Computed values

At the GGA-PBEsol level, MgLa2Ge2 (#127) (uniaxial [110] strain of -3%, laterally clamped) shows a density of states within about 0.2 eV of the Fermi level of 0.396 states/eV per atom, an energy relative to the unstrained cell of 9.455 meV/atom and a uniaxial stress, positive in tension of -3.961 GPa.
At the PET-OMAD-S+D3(BJ) (machine-learned potential) level, KMo3S3 (P63/m) shows a volume of 19 Å³/atom.
At the GFN1-xTB (tight binding) level, α-Ti shows a lowest optical phonon at the zone centre (negative if imaginary) of 151.9 cm⁻¹.
At the GGA-PBEsol level, Au2Nb3S6Te (#189) shows a density of 7.414 g/cm³, a lattice constant a of 5.659 Å and a lattice constant c of 8.018 Å.